First-principles data

HfZr2S2Se4 (P3m1), +1.5% (0001) biaxial strain
functional: rVV10
remark: without LO-TO splitting
top optical phonon: 293 cm⁻¹

δ-Pd2Al3 (P-3m1), pressurized to 4.5 GPa
functional: PET-OMAD-S (machine-learned potential)
volume: 15.3 Å³ per atom

TiSn2Se6 (C2/m), -2% biaxial strain in the (001) plane
functional: r²SCAN+rVV10
lowest optical phonon at the zone centre (negative if imaginary): -102.6 cm⁻¹

Sc2PN (P4/mmm)
functional: PET-OMat-S (machine-learned potential)
volume: 15.4 Å³ per atom

CdHgZn4Se2Te4 (C2)
functional: hybrid DFT (HSE06)
calculated band gap: 1.33 eV

Ga2AlP2As (P-3m1)
functional: TM
remark: doubtful: it includes the strain energy of another functional's geometry
energy of formation: -0.14 eV per atom

Zn2HgPI3 (Pm)
functional: DFT (PBEsol)
volume: 32.0 Å³ per atom

Ga7NP3As3 (R3m)
functional: HISS
volume: 19.7 Å³ per atom

Ti2In (Cmcm)
functional: PET-MAD-S 1.6 (machine-learned potential)
volume: 18.3 Å³ per atom

Li6InSn (P-6m2)
functional: HSE12s
calculated band gap: 0.00 eV

BaAgBiSe3 (P2_1/m)
functional: r²SCANh
calculated smallest direct gap: 1.687 eV

GeS2 (I-42d)
functional: hybrid DFT (HSE06)
calculated smallest direct gap: 3.923 eV